First-principles data

At the mBEEF level, Ag2SiSTe2 [Cmc21] shows an effective mass of electrons of 0.18 m_e.